DFT results

trigonal Cd3ZnS2Se2 (P3m1) was studied in DFT (PBEsol) (remark: without LO-TO splitting), where its highest zone-center phonon equals 296 cm⁻¹.
tetragonal BaCu2As2 (P4/nmm) was studied in hybrid DFT (HSE06), where its formation energy equals -0.62 eV per atom.